{"compound": "monoclinic HfO2", "space_group": "P21/c", "system": "In-Ta pair (In(Hf)–Ta(Hf)), charge +1, spin 1/2, about C1 symmetry, nucleus: O with 1 Ta at 2.03 Å, 1 Hf at 2.04 Å and 1 In at 2.11 Å, 2.81 Å from the atom with the most spin", "method": "DD-PBE0 on HSE06 geometries", "¹⁷O A_iso [MHz]": -2.96, "A_dip(¹⁷O) (A∥ = A_iso + 2A_dip) [MHz]": -3.29, "¹⁷O NQCC [MHz]": 1.65, "integrated spin magnetization in the atom's Voronoi volume [electrons]": 0.016}